DFT results

InSiTe₃, 2D slab, both in-plane lattice constants changed by -1.5%
functional: HSEsol
ionization energy: 5.63 eV

CdSnSeTe, 2D slab, both in-plane lattice constants changed by +2%
functional: r²SCAN
remark: doubtful
ionization energy: 5.26 eV

ordered W₀.₅Mo₀.₅O₃, 2D slab, both in-plane lattice constants changed by +1%
functional: r²SCAN
remark: doubtful
ionization energy: 9.21 eV

Sn₂HfS₆, 2D slab
functional: HSEsol
ionization energy: 7.30 eV

Sn2SSe, sheet, +1.5% biaxial strain in its plane
functional: GGA-PBEsol
ionization energy: 4.51 eV

bismuthyl iodide, 2D slab, both in-plane lattice constants changed by +0.75%
functional: rSCAN
ionization energy: 6.69 eV

ordered GeSe₀.₅Te₀.₅, 2D slab, uniaxial strain εxx = +1.5%, x ∥ shortest lattice vector
functional: GGA-PBEsol
remark: doubtful
ionization energy: 4.34 eV

ordered In₀.₇₅Ga₀.₂₅Te, 2D slab, uniaxial strain of +1.5% parallel to the shortest primitive vector, no Poisson relaxation
functional: HSE06@PBE
ionization energy: 5.68 eV

ordered SnSe₀.₅Te₀.₅, 2D slab, both in-plane lattice constants changed by -1.2%
functional: HSE12
ionization energy: 4.09 eV

tungsten disulphide, 2D slab, both in-plane lattice constants changed by -0.5%
functional: GGA-PBEsol
ionization energy: 5.72 eV

ScGeBiTe₄, 2D slab
functional: mTASK
remark: doubtful
ionization energy: 5.99 eV

HfZrTi2Se8, sheet
functional: N12-SX
ionization energy: 5.64 eV

ordered HfS₀.₅Se₁.₅, 2D slab
functional: r²SCAN
ionization energy: 6.01 eV

Hf4Se3Te5, sheet
functional: r²SCAN
ionization energy: 4.91 eV

Al2Si2P3Br3, sheet
functional: N12-SX
remark: doubtful
ionization energy: 6.57 eV

ordered PbS₀.₅Se₀.₅, 2D slab, both in-plane lattice constants changed by +0.8%
functional: HSEsol
remark: doubtful
ionization energy: 4.77 eV

CdBr2, sheet, +2% uniaxial strain in its plane, at right angles to a shortest lattice vector
functional: DFT-LDA
ionization energy: 7.43 eV

WMoS₃Se, 2D slab, uniaxially strained in-plane by -2%, normal to a shortest lattice vector
functional: HISS
remark: doubtful
ionization energy: 6.45 eV

arsenic(III) telluride, 2D slab
functional: r²SCAN
ionization energy: 4.83 eV

antimony(III) sulfide, 2D slab
functional: HSE06@PBE
ionization energy: 5.96 eV

InGaSSe, 2D slab
functional: DFT-LDA
ionization energy: 5.67 eV

AgAs₂BiSe₆, 2D slab, lattice fixed to that of AgP₂BiSe₆
functional: revTPSS
remark: doubtful
ionization energy: 5.70 eV

CdSn₅O₆, 2D slab
functional: GGA-PBEsol
remark: doubtful
ionization energy: 4.86 eV

ordered Hf₀.₈Zr₀.₂Se₂, 2D slab, both in-plane lattice constants changed by +1.5%
functional: GGA-PBEsol
ionization energy: 5.62 eV